ordered Ni2Sn0.5Si0.5O4 (space group F-43m) by r2SCAN => formation energy -1.69 eV atom⁻¹